Calculated properties

Task: estimate the rev-vdW-DF2 result for the reaction Ir(MeCp)(cod)* + H* → Ir(cod)* + MeCpH* on Ir(111) (MeCpH: 1-methylcyclopentadiene, cod: 1,5-cyclooctadiene) (remark: this method missed its lab check; the saddle is only one stage's, and another may be higher; DFT didn't follow the whole path).
Answer: activation energy E_a (reference: reactants adsorbed separately) 0.78 eV

Task: estimate the optB88-vdW//rev-vdW-DF2 result for AlH2Cp adsorbed on Al/Ni-terminated NiAl(110) (remark: the same calculation in rev-vdW-DF2 missed its lab check on binding energies; some starts fell apart, so it may be short-lived).
Answer: free energy of adsorption with harmonic vibrational contributions at 200 °C and 10 Pa -0.67 eV, free energy of adsorption with harmonic vibrational contributions at 300 °C and 10 Pa -0.41 eV and free energy of adsorption with harmonic vibrational contributions at 400 °C and 10 Pa -0.16 eV

Task: estimate the ωB97X-D3(BJ) result for gaseous HfF3(NH2)⁻ (doublet, anion of: amidotrifluorohafnium).
Answer: Hirshfeld-integrated spin density on the amide (NH2) ligand 0.03

Q: What does optB88-vdW//rev-vdW-DF2 give for the reaction H2O* → OH* + H* on Si-terminated TaSi2(10-12) (remark: not checked against measurements)?
A: The reaction energy with each species adsorbed separately is -1.05 eV.

Q: What does r²SCAN+rVV10 give for initially bare β-Si3N4(10-10), after replacing 2 N by 3 O at 0.8 places per nm² (1.32 nm² cell) (remark: a rebuilt layer, which a real surface needn't reach)?
A: The mean Bader charge before modification of surface Si bonded to 1 O of the added atoms is 3.16 e, the mean net atomic charge (Bader) after modification, surface Si with 1 added O neighbors is 3.23 e, the mean Si–N back-bond length before modification, for back bonds that stay intact, surface Si bonded to 1 of the added O is 1.747 Å and the post-modification average Si–N back-bond distance (unbroken bonds) at surface Si sites with 1 added O is 1.732 Å.

Q: What does rev-vdW-DF2//r²SCAN+rVV10 give for the reaction BH3(g) → BH2* + H* (dissociative adsorption) at the two atoms of one dimer (bare Si and bare Si) on clean silicon (001) 2×1 surface with one tin atom in the nearest like top-layer site not bonded to the site (2.36 nm² simulation cell) (remark: r2SCAN+rVV10 missed its lab check on barriers)?
A: The E_a (relative to the adsorbed state) is 0.09 eV, the ΔE_TS with reactants at infinite separation as reference is -1.85 eV and the reverse activation barrier E_a(rev) is 0.03 eV.

Task: estimate the r2SCAN result for a complex of B at the Si position and K in an interstitial position in low quartz (silica) (charge 0, C1 symmetry, local vibrational mode: the highest of 2, in a phonon gap) (remark: the structure may be metastable in r2SCAN).
Answer: kinetic energy distribution (KED) fraction for the B atom in the defect 0.36, mode kinetic energy fraction on the larger contributor of 2 nearby Si atoms 0.16, fraction of the mode's kinetic energy on one O atom 1.43 Å from the defect B atom 0.09, mode kinetic energy fraction on the smaller contributor of 2 nearby Si atoms 0.08, fraction of the mode's kinetic energy on a nearby O atom 0.07 and fraction of the mode's kinetic energy on one O atom 1.44 Å from the defect B atom 0.04

Q: What does optB88-vdW//rev-vdW-DF2 give for HN(CH3)2(ads) → N(CH3)2(ads) + H(ads) on Al-terminated Al3Ti(110) (remark: not checked against measurements)?
A: The reaction energy with each species adsorbed separately is -0.18 eV.

Task: estimate the rev-vdW-DF2 result for NH3 adsorbed on Ru(0001) already carrying 2.0 CH2CHCHCH2 adsorbates per square nanometre (periodic surface cell of 1.02 square nanometres) (remark: this method missed its lab check on clean surfaces).
Answer: adsorption energy E_ads (negative = bound) -0.78 eV and ΔE_ads relative to the clean surface (positive = weaker adsorption) 0.41 eV

Task: estimate the HSE06 result for Gd-substituted polar orthorhombic Hf0.25Zr0.75O2 with Gd on 12.5% of cation sites and 3.12% of the O sites vacant to compensate it (fully relaxed, one Zr21Hf7Gd4O62 special quasirandom structure (SQS), single-domain, x_1 along the long axis and x_3 along P, with P referenced to fluorite) (remark: not checked against measurements; the polar phase is strongly distorted; a more distorted form of the stress-free polar phase is lower; linear only in small strains).
Answer: elastic stiffness coefficient c11 (Voigt notation) 285 GPa, elastic stiffness coefficient c22 (Voigt notation) 384 GPa, elastic stiffness coefficient c33 (Voigt notation) 381 GPa, elastic stiffness coefficient c23 (Voigt notation) 123 GPa, elastic stiffness coefficient c13 (Voigt notation) 80 GPa and elastic stiffness coefficient c12 (Voigt notation) 97 GPa

Q: What does scalar-relativistic r²SCAN give for an isolated system of one neutral krypton atom and one neutral tellurium atom (lowest of the calculated electronic states)?
A: The energy of the highest occupied orbital at an internuclear distance of 1.3 Å is -4.28 eV, the energy of the highest occupied orbital at an internuclear distance of 1.4 Å is -4.35 eV, the energy of the highest occupied orbital at an internuclear distance of 1.5 Å is -4.43 eV, the energy of the highest occupied orbital at an internuclear distance of 1.6 Å is -4.52 eV, the energy of the highest occupied orbital at an internuclear distance of 1.8 Å is -4.71 eV and the energy of the highest occupied orbital at an internuclear distance of 2 Å is -4.88 eV.

Q: What does PBEsol on HSE06 geometries give for Al on Si's site next to Ga on Si's site in diamond cubic Si (Fd-3m) (charge -1, spin 1/2, about C3v symmetry, nucleus: Si with 3 Si at 2.34 to 2.35 Å and 1 Al at 2.41 Å, 4.04 Å from the atom with the most spin, mean of 3 alike)?
A: The spin-up minus spin-down electron count in the atom's Voronoi cell is 0.026 electrons.

Q: What does ωB97X-D3(BJ) give for the transition state for the gas-phase abstraction reaction SiH(CH3)3 + H → Si(CH3)3 + H2 (doublet pathway)?
A: The imaginary frequency magnitude is 959 cm⁻¹, the Hirshfeld partial charge summed over the first reactant's atoms is 0.07 e and the net unpaired spin population on the atoms from the first reactant is 0.42.

Task: estimate the B2GP-PLYP-D3(BJ)//ωB97X-D3(BJ) result for the gas-phase dissociative ionization e⁻ + SbH2(SiH3) → SbH(SiH3)⁺ (rearranged) + H + 2 e⁻ (remark: not checked against measurements).
Answer: thermochemical threshold E_th(0 K) 10.79 eV

Task: estimate the B2GP-PLYP-D3(BJ)//ωB97X-D3(BJ) result for cleavage of the RhI–O bond in gas-phase RhOI (remark: not checked against measurements).
Answer: bond dissociation energy D_0 4.03 eV

Q: What does rev-vdW-DF2 give for the band of the Si-O stretch of O bonded to three Mg and Si (one mode per cell) at the reacting site after the step O-H* + SiMe3(NMe2) → O-SiMe3* + HNMe2 on hydroxylated MgO(111), with 13.1 bridging OH per nm² (slab model with a cell area of 0.9 nm²) (remark: the product may have lower forms)?
A: The average length of the bonds undergoing the stretching vibration is 1.635 Å.

Task: estimate the ωB97M-V//r²SCAN+rVV10 result for the reaction C2H3O2* + H* → AcOH at a full inhibitor layer of acetic acid (bound by AcOH + OH* → C2H3O2* + H2O; 3.4 per nm²) on amorphous WO3 with 4.1 OH/nm² (model of the native oxide on W) (1.46 nm² periodic slab model) (remark: r2SCAN+rVV10 missed its lab check on layers' densities and losses; a higher saddle may lie on the way; one patch of a glass that a learned potential made).
Answer: energy barrier to reaction 0.83 eV

Task: estimate the binary-encounter-Bethe (BEB) theory on Hartree-Fock orbitals with an ωB97M-V threshold result for gaseous RuHF3 (name: trifluorohydridoruthenium) (remark: not checked against measurements; Hartree-Fock's electronic state may differ from DFT's; a ground state's spin is unsure).
Answer: ionization rate constant K_iz for Maxwellian electrons at T_e = 2 eV 7.2e-17 m³/s, ionization rate constant K_iz for Maxwellian electrons at T_e = 3 eV 6.9e-16 m³/s, ionization rate constant K_iz for Maxwellian electrons at T_e = 5 eV 5.5e-15 m³/s and ionization rate constant K_iz for Maxwellian electrons at T_e = 10 eV 3.6e-14 m³/s

Q: What does r²SCAN+rVV10//rev-vdW-DF2 give for BCl3* → BCl2* + Cl* on W(110) (remark: the same calculation in rev-vdW-DF2 missed its lab check)?
A: The reaction barrier measured from the adsorbed reactant is 0.12 eV and the energy of the activated complex relative to the reactant in the gas phase is -2.27 eV.

Q: What does PBEsol give for boron nitride (F-43m) (under [100] uniaxial tensile stress) (remark: past the first instability in r2SCAN)?
A: The true tensile stress at 42.5% strain is 187.8 GPa, the true tensile stress at 45% strain is 188.1 GPa, the true tensile stress at 47.5% strain is 187.0 GPa and the true tensile stress at 50% strain is 183.9 GPa.

Q: What does PBEsol give for Sc-doped, O-deficient tetragonal HfO2 (P42/nmc) with Sc on 6.25% of cation sites and compensating vacancies on 1.56% of O sites (in-plane cell vectors of the polar phase's (001) plane scaled by 0% biaxial strain, own orientation of lowest energy, one special quasi-random Hf30Sc2O63 cell) (remark: not checked against measurements; the tetragonal cell is distorted, and is tetragonal only on average)?
A: The smallest pseudocubic lattice constant is 5.017 Å, the length of the middle pseudocubic axis is 5.074 Å and the longest pseudocubic lattice constant is 5.221 Å.

Task: estimate the scalar-relativistic r²SCAN result for an isolated system of one neutral strontium atom and one neutral gold atom (spin-polarized (unrestricted), lowest state found).
Answer: number of spin-up minus spin-down electrons with the atoms 1.4 Å apart 1, number of spin-up minus spin-down electrons with the atoms 1.5 Å apart 1, number of spin-up minus spin-down electrons with the atoms 1.6 Å apart 1, number of spin-up minus spin-down electrons with the atoms 1.8 Å apart 1, number of spin-up minus spin-down electrons with the atoms 2 Å apart 1 and number of spin-up minus spin-down electrons with the atoms 2.2 Å apart 1

Q: What does PBEsol give for the P21/c monoclinic phase of HfO2 with Co dopants at 9.38% of cation sites and charge-neutralizing O vacancies at 4.69% of sites (0 GPa, Hf29Co3O61 quasirandom supercell, single configuration) (remark: not checked against measurements)?
A: The mean optical dielectric constant is 5.02.

Task: estimate the HSE06-D3(BJ)//r²SCAN+rVV10 result for tetrakis(dimethylamido)hafnium adsorbed on a full inhibitor layer of ethanol (bound by EtOH + OH* → C2H5O* + H2O; 4.5 per nm²), less one molecule per cell, on hydroxylated monoclinic ZrO2(-111), with 4.5 bridging OH per nm² (1.33 nm² cell) (remark: not checked against measurements; includes a rearrangement of the surface).
Answer: ΔE_ads for the molecularly adsorbed state (negative = stable) -1.26 eV

Q: What does ωB97M-V//ωB97X-D3(BJ) give for the gas-phase dissociation AsH2Ph⁺ → AsH2⁺ + Ph (remark: not checked against measurements)?
A: The dissociation energy D_0 is 3.95 eV.

Q: What does HSE06-D3(BJ)//r²SCAN+rVV10 give for the ligand transfer F* + BCl3 → Cl* + BFCl2, which hands Cl to a top Al atom (originally bonded to 3 O and 3 F; already with 1 Cl in place of as many F) on fluorinated α-Al2O3(0001), with 15.3 F per nm² (1.37 nm² cell) (remark: r2SCAN+rVV10 missed its lab check on barriers; a surface atom is also pulled from its site; the product has a lower form)?
A: The E_a,overall (largest rise from any state to a later one, incl. desorption) is 2.42 eV.

Task: estimate the PBEsol on rescaled r²SCAN geometries result for an isolated 1.12 nm thick (111) slab of ruthenium aluminide (Pm-3m) (13 atomic layers, Al-terminated on both sides, T = 300 K, transport along [10-1]) (remark: not checked against measurements).
Answer: ballistic conductance per unit width for a Fermi level shift of -0.2 eV 12.4 G₀/nm, ballistic conductance per unit width for a Fermi level shift of -0.1 eV 11.4 G₀/nm, ballistic conductance per unit width for a Fermi level shift of +0.1 eV 8.90 G₀/nm and ballistic conductance per unit width for a Fermi level shift of +0.2 eV 7.64 G₀/nm

Task: estimate the ωB97X-D3(BJ) result for gaseous SnCl3(acac)⁺ (doublet, cation of: (acetylacetonato)trichlorotin).
Answer: Hirshfeld spin population on the acetylacetonato ligand 0.98

Q: What does B2GP-PLYP-D3(BJ)//ωB97X-D3(BJ) give for the gas-phase dissociative electron attachment e⁻ + InMe3(OMe2) → InMe2(OMe2)⁻ (as loosely held pieces) + CH3 (remark: not checked against measurements)?
A: The thermochemical threshold E_th(0 K) is 1.76 eV.

Task: estimate the PBEsol ΔSCF on r²SCAN+rVV10 geometries result for a C atom (bonded to 3 H and N; one of 2 alike) of intact adsorbed HNMe2 on bare, unpassivated amorphous InGaZnO4 (at a coverage of 0.86/nm²) (remark: its lab check passed, but had no case like this; one small patch, and a learned potential made the glass).
Answer: C 1s binding energy (referenced to the vacuum level of the adsorbate-free surface, calibrated to one measured line) 291.91 eV

Q: What does HSE06 on r²SCAN geometries give for an O atom (neighbours Ga at 1.88 Å (which has 4 O), Ga at 1.91 Å (6 O), Zn at 1.94 Å (4 O); 2.53 Å from the defect) at interstitial H (charge -1; as H on metal; nearest metals Ga at 1.5 Å, Ga at 2.0 Å, Ga at 3.2 Å, Zn at 3.3 Å and Ga at 3.6 Å) in Ga-Zn-O in the amorphous phase (Ga:Zn at. ratio 5:1) (remark: such values missed their lab check; a learned potential made the glass; usually not the lowest form at this charge; includes a lasting rearrangement of the glass)?
A: The C_Q(¹⁷O) is 6.01 MHz and the quadrupole asymmetry parameter η is 0.32.

Task: estimate the transition-state theory on ωB97M-V//r²SCAN+rVV10 result for the reaction [C6H6N]* + HfCl4 → Cl* + [C6H6N]HfCl3 at a full inhibitor layer of aniline (bound by aniline + OH* → C6H6N* + H2O; 4.2 per nm²), less one molecule per cell, on a-HfO2 with a surface OH coverage of 6.7 per nm² (in-plane cell area 1.19 nm², pressure of the gas 10 Pa) (remark: not checked against measurements; from a constrained structure, not a true saddle; one patch of a glass that a learned potential made; the products lie above the transition state; with estimated vibrations).
Answer: log10 of the net rate per site in s⁻¹ at 150 °C, ignoring competing reactions 2.2, log10 of the net rate per site in s⁻¹ at 250 °C, ignoring competing reactions 1.5 and log10 of the net rate per site in s⁻¹ at 350 °C, ignoring competing reactions 1.0